{"formula": "Al8SbAs7", "sg": "#216", "case": "Ar at an interstitial site, atomically ordered alloy", "xc": "DFT (r2SCAN)", "Q_Bader(Ar), q = 0 [e]": -0.23}